Hf3Ge4SbTe [Cmcm] was studied in r2SCAN, where its incompressibility equals 106 GPa.
L12 HfAl3 [Pm-3m] was studied in r2SCAN, where its incompressibility equals 114 GPa.
Within r2SCAN, CoSi4 [P3121] is found to have an incompressibility of 133 GPa.
Within r2SCAN+U, CrFeMnO₄ [#74] is found to have an incompressibility of 180 GPa.
SrLaInSeS3 [Pmc21] was studied in r2SCAN+rVV10, where its incompressibility equals 64 GPa.
Within r2SCAN+rVV10, Sn₂HgGe₁₂As₂ [#164] is found to have an incompressibility of 57 GPa.
CaZn(CO3)2 [R-3] was studied in r2SCAN, where its incompressibility equals 106 GPa.
Within r2SCAN+rVV10, AgIn2GaTe3Se2 [P1] is found to have an incompressibility of 36 GPa.
MgW2N4 [R-3m] was studied in r2SCAN, where its incompressibility equals 310 GPa.
Within PBEsol, Ti₂SrTl₂O₆ [#139] is found to have an incompressibility of 57 GPa.
Ga13BiAs12 [R3] was studied in r2SCAN, where its incompressibility equals 69 GPa.
Ti₃Pb₂O₈ [#166] was studied in r2SCAN, where its incompressibility equals 52 GPa.
Ga3Si6N11 [P-62m] was studied in r2SCAN, where its incompressibility equals 141 GPa.
Within r2SCAN, ordered Sn₀.₂₅Ge₀.₇₅O₂ [#71] is found to have an incompressibility of 234 GPa.
V₈Y₇O₂₄ [#1] was studied in r2SCAN, where its incompressibility equals 196 GPa.
Within r2SCAN+rVV10, TbLu3Br6 [P2/m] is found to have an incompressibility of 15 GPa.
Within r2SCAN, Cs2Mg2PtTiSb2O12 [P312] is found to have an incompressibility of 57 GPa.
Within r2SCAN, Pd₁₄MnLiS₁₆ [#5] is found to have an incompressibility of 104 GPa.
Within r2SCAN, C15b Ni₄MgLu is found to have an incompressibility of 143 GPa.
Al₅Ga₃Ge₆SiAs₉ [#8] was studied in r2SCAN, where its incompressibility equals 67 GPa.
Within PBEsol, Ta₄Mg₅O₁₅ [#1] is found to have an incompressibility of 167 GPa.
Within r2SCAN+rVV10, TaNBrCl [C2/m] is found to have an incompressibility of 30 GPa.
Within r2SCAN, Mo₃₅TaN₁₉ [#8] is found to have an incompressibility of 321 GPa.
Within r2SCAN, ReCa₉O₉ [#129] is found to have an incompressibility of 125 GPa.